First-principles data

TiRuIrAl [P4mm, No. 99], +3% uniaxial strain along [001], other dimensions held; GGA-PBE; lowest zone-centre optic mode frequency (negative when imaginary) 128.2 cm⁻¹
Ga$_6$NAs$_5$ [P3m1, No. 156]; GFN1-xTB (tight binding); lowest zone-centre optic mode frequency (negative when imaginary) 30.53 cm⁻¹
InScO$_3$ [P3m1, No. 156], on the lattice of LuScO3; GGA-PBEsol; lowest zone-centre optic mode frequency (negative when imaginary) 139.7 cm⁻¹; average ε$_∞$ 5.352; long-wavelength index of refraction (isotropic average) 2.313; n$_e$ − n$_o$ -0.076
Li$_3$Ge [Fm-3m, No. 225]; GGA-PBEsol; lowest zone-centre optic mode frequency (negative when imaginary) 224.5 cm⁻¹
BeIBr [Ima2, No. 46]; PBE+D3(BJ); lowest zone-centre optic mode frequency (negative when imaginary) 37.77 cm⁻¹; average ε$_∞$ 3.474; long-wavelength index of refraction (isotropic average) 1.864
theta-CuGa2 [P4/mmm], +4.5% biaxial strain in the (001) plane; PBE+D3(BJ); lowest zone-centre optic mode frequency (negative when imaginary) 68.55 cm⁻¹
MoO3 [Ama2]; PBE+D3(BJ); lowest zone-centre optic mode frequency (negative when imaginary) 74.26 cm⁻¹; average ε$_∞$ 4.245 [experiment: MoO3 (Pnma): electronic permittivity 5.31]
Pt$_4$GeSi$_3$ [R3m, No. 160]; MACE-MPA-0 (machine-learned potential); lowest zone-centre optic mode frequency (negative when imaginary) -66.65 cm⁻¹
SnSiO$_4$ [P-3m1, No. 164]; GGA-PBEsol; lowest zone-centre optic mode frequency (negative when imaginary) -236.1 cm⁻¹
W$_2$MoS$_6$ [P3m1, No. 156], -3% biaxial strain in the (0001) plane; GFN1-xTB (tight binding) (remark: doubtful: it relaxed to a cell whose proportions differ from the given one's by over 8%); lowest zone-centre optic mode frequency (negative when imaginary) 21.30 cm⁻¹
MoS2, sheet, +1.6% uniaxial strain in its plane, at right angles to a shortest lattice vector, other dimensions held; GGA-PBEsol; lowest zone-centre optic mode frequency (negative when imaginary) 282.5 cm⁻¹
Mg$_2$TiSiO$_6$ [R3, No. 146]; GGA-PBE; lowest zone-centre optic mode frequency (negative when imaginary) 227.6 cm⁻¹